Calculations on AgZr3 in Pm-3n with r²SCAN yield a theoretical VBM–CBM gap of 0.00 eV.

Calculations on ordered Mg0.2Cd0.2Zn0.6S in R3m (under biaxial strain of -2% in the (0001) plane) with HSE06 yield a theoretical lowest direct band-gap energy E_dir of 2.861 eV.